Computed values

## θ-Al2O3, vacancy–Be defect pair (V(Al)–Be(Al)), lowest-energy state along the hop path
r2SCAN meta-GGA results
remark: the pair may not be bound; a rival form or path lies close; not checked against measurements
lowest principal value of the elastic dipole (positive if it expands the crystal) (charge -4, Fermi level at the valence band top): -19.9 eV
middle principal value of the elastic dipole (positive if it expands the crystal) (charge -4, Fermi level at the valence band top): -1.2 eV
highest principal value of the elastic dipole (positive if it expands the crystal) (charge -4, Fermi level at the valence band top): 8.0 eV